DFT results

In experiments on Hg3Zr (Pm-3m), a = 4.365 Å (ordered Cu3Au type). Calculations on Hg₃Zr in #221 with r2SCAN meta-GGA yield a ρ of 13.34 g/cm^3, a mean nearest-neighbour distance of 3.124 Å, a lattice parameter a of 4.418 Å and a ⟨dNN⟩ (Zr site, 12-fold coordination) of 3.124 Å.

With GW (G0W0@PBEsol), we obtain for Ca3PI3 in Pm-3m a calculated Eg of 2.61 eV.